Si in No. 227, ordered Ga-for-Si substitution (1 per 16 Si sites), charge-neutral Si15Ga cell with F-43m symmetry, sheared on the (111) plane in the [11-2] direction, remaining stresses relaxed to zero by r²SCAN → strain normal to the shear plane at 21% shear strain -0.3 %, strain normal to the shear plane at 24.5% shear strain -0.4 %, strain normal to the shear plane at 28% shear strain -0.5 %, strain normal to the shear plane at 31.5% shear strain -0.7 %, strain normal to the shear plane at 35% shear strain -1.1 %, strain normal to the shear plane at 38.5% shear strain -1.5 %
gas-phase dissociative ionization e⁻ + Ge(iPr)Cl3 → GeCl3⁺ + iPr + 2 e⁻ by PBE0-D3(BJ)//ωB97X-D3(BJ) (remark: not checked against measurements) → thermochemical threshold Eth(0 K) 11.54 eV
H2S adsorbate on a bare α-Al2O3(0001) slab, coverage 0.73 per nm², reacted: split into SH (on Al) and H (on O), 1 S-H bond opened by HSE06-D3//r²SCAN+rVV10 (remark: not checked against measurements; other products may be lower) → reactive chemisorption energy, gas-phase reference (negative = exothermic) -1.69 eV
Ru(EtCp) adsorbed on Al-terminated RuAl(100) by optB88-vdW//rev-vdW-DF2 (remark: the same calculation in rev-vdW-DF2 missed its lab check) → energy of formation from Ru(s), CH4(g) and H2(g) 5.64 eV
hydroxylated hexagonal La2O3(0001) surface with 10.0 OH/nm², reaction O-HfCl3* + H2O → O-HfCl2(OH)* + HCl (co-reactant's ligand exchange; following O-H* + HfCl4 → O-HfCl3* + HCl; the grafted Hf is bonded to one O and two OH of the surface), in-plane supercell area 1.20 nm² by transition-state theory on rev-vdW-DF2//r²SCAN+rVV10 (remark: r2SCAN+rVV10 missed its lab check on barriers; a higher saddle may lie on the way; a lower path may exist; the barrier may be largely the molecule's release from another site) → log10 of the rate in s⁻¹ per unoccupied site for gas-phase reactant at 1 Torr crossing the barrier at 200 °C -6.0, log10 of the rate in s⁻¹ per unoccupied site for gas-phase reactant at 1 Torr crossing the barrier at 300 °C -4.7, log10 of the rate in s⁻¹ per unoccupied site for gas-phase reactant at 1 Torr crossing the barrier at 400 °C -3.8, log10(k/s⁻¹) from the adsorbed state at 100 °C -8.0, log10(k/s⁻¹) from the adsorbed state at 200 °C -3.7, log10(k/s⁻¹) from the adsorbed state at 300 °C -1.0
(CH3)2NNH2/Ru(0001) by optB88-vdW//rev-vdW-DF2 (remark: the same calculation in rev-vdW-DF2 missed its lab check on binding energies) → G_ads (harmonic), 10 Pa, 200 °C -0.43 eV, G_ads (harmonic), 10 Pa, 300 °C -0.15 eV, G_ads (harmonic), 10 Pa, 400 °C 0.12 eV
the gas-phase dissociative ionization e⁻ + CuHF → CuF + H⁺ + 2 e⁻ by B2GP-PLYP-D3(BJ)//ωB97X-D3(BJ) (remark: not checked against measurements) → thermochemical threshold Eth(0 K) 14.88 eV
amorphous Si3N4 with 4.3 NH2 and 4.3 NH per nm², reaction N-H* + Ru(tmm)(CO)3 → N-Ru(CO)3(tmm·H)* (Ru(tmm)(CO)3 = tricarbonyl(trimethylenemethane)ruthenium) at a full inhibitor layer of benzenethiol (bound by PhSH + NH2* → C6H5S* + NH3; 3.4 per nm²), less one molecule per cell,, 1.16 nm² cell by rev-vdW-DF2//r²SCAN+rVV10 (remark: not checked against measurements; its edge-sharing tetrahedra may be unusually reactive; one patch of a glass that a learned potential made; the slab has a lower form) → ΔE‡ relative to the separated reactants 1.02 eV, ETS − EIS, with the adsorbed state as initial state (IS) 1.48 eV, ΔE‡ shift of the TS level by the inhibitor (inhibited − uninhibited, best site on each) 0.63 eV, adsorbed-product state energy with respect to the isolated reactants 0.32 eV